Computed values

BLYP predicts that In6AlGaAs2Sb6 in Cm (remark: doubtful: it includes the strain energy of another functional's geometry) has an energy of mixing ΔE$_{mix}$ (reference states: In$_3$GaAsSb$_3$ and In$_3$AlAsSb$_3$, both in space group R3m) of 0.746 meV/atom.